DFT results

tetragonal (P42/nmc) ZrO2 with Y on 3.12% of the cation sites and H on 1.56% of the anion sites, stress-free, one quasi-random Zr31YO63H cell | r2SCAN+rVV10 | effective coordination number of H: 3.0 | mean bond length around H: 2.182 Å